formula & symmetry & case & method & surface energy [J/m2] \\
\hline
Ag5Ga2 & C2/c & (010) surface & r2SCAN & 0.74 \\
orthorhombic HfGa (1 0 1) & Pbcm & - & r2SCAN & 1.81 \\
orthorhombic Ti4AlN2 (0 0 1) & Cmcm & - & r2SCAN & 2.08 \\
hexagonal Hf6Zr3N (0001) & P6_3/mcm & - & r2SCAN & 1.90 \\
hexagonal Ni2Sn (11-20) & P6_3/mmc & spin-restricted & r2SCAN & 1.19 \\
tetragonal Rb2HgSnTe4 (1 0 0) & I-42m & - & r2SCAN & 0.19 \\
orthorhombic Ag2GeO3 (0 0 1) & P2_12_12_1 & - & r2SCAN & 0.76 \\
monoclinic SnIrSe (1 0 -1) & P2_1 & - & r2SCAN & 1.17 \\
LuRuB2 & Pnma & (201) surface & r2SCAN & 2.46 \\
cubic Ni2NbSn (2 2 1) & Fm-3m & spin-restricted & r2SCAN & 1.65 \\
orthorhombic Sc3IrO (1 3 0) & Cmcm & - & r²SCAN+rVV10 & 1.49 \\
NbSi & Immm & (110) surface & r2SCAN & 1.86 \\
triclinic SrLa8Sc7O24 (2 0 1) & P-1 & - & r2SCAN & 1.06 \\
monoclinic SiSe2 (1 0 0) & P2_1/c & - & r²SCAN+rVV10 & 0.12 \\
monoclinic Cs2UF7 (1 0 -2) & P2_1/c & - & r²SCAN+rVV10 & 0.19 \\
tetragonal Cu6TaNbTe8 (1 1 0) & P-4m2 & - & r²SCAN+rVV10 & 0.56 \\
MgZn3Se4 & I-42m & (102) surface & r2SCAN & 0.44 \\
cubic Zr6Cu7Zn16 (1 1 0) & Fm-3m & - & r2SCAN & 1.66 \\
tetragonal Ti4Nb3Al9 (0 0 1) & P4/mmm & - & r2SCAN & 2.11 \\
tetragonal MnFe2Ga3 (1 0 0) & P4/mmm & - & r2SCAN & 1.46 \\
Sm2Ir2Ge & Immm & (101) surface & r2SCAN & 1.26 \\
monoclinic WNi (1 1 0) & P2_1/m & spin-restricted & r2SCAN & 3.08 \\
hexagonal Nb4ZnC2 (0001) & P6_3/mmc & - & r2SCAN & 1.80 \\
triclinic Zr3Mn2Ni4 (1 0 -2) & P-1 & - & r2SCAN & 2.15 \\
LiMg3Rh2 & P-3m1 & (01-11) surface & r2SCAN & 1.21 \\
tetragonal MgBeSn2As4 (1 0 3) & I-42m & - & r²SCAN+rVV10 & 0.99 \\
orthorhombic LiMgN (0 1 1) & - & - & r2SCAN & 0.95 \\
LaAgF4 & P4/mmm & (101) surface & r2SCAN & 0.43 \\
monoclinic InSb15Br48 (2 2 -1) & Cm & - & r²SCAN+rVV10 & 0.17 \\
ScRh3 & Pm-3m & (110) surface & r²SCAN+rVV10 & 2.59 \\
monoclinic Sc5SbTe5 (0 1 0) & C2/m & - & r2SCAN & 0.36 \\
Y3GaO & Pnma & (001) surface & r²SCAN+rVV10 & 1.25 \\